Calculated properties

crystal & system & theory & remark & O–C bond distance in the adsorbate [Å] \\
\hline
CO2 adsorbed on Rh(111) precovered with 9.9 O per nm² & 1.01 nm² cell & rev-vdW-DF2 & the search may have missed a lower arrangement of the layer & 1.17 \\